DFT results

r²SCAN gives LaBaC (P4/nmm, No. 129) (cell parameters taken from BaLaO) a theoretical band gap of 0.00 eV.
GGA-PBEsol gives CuNb2Ti (P4mm, No. 99) a theoretical band gap of 0.00 eV.
HSEsol predicts that WTi2S2Se4 (P3m1) (on the lattice of WMo2S2Se4) has a theoretical band gap of 0.39 eV.
TPSSh gives Cd4MgSe5 (I-4, No. 82) a theoretical band gap of 1.81 eV.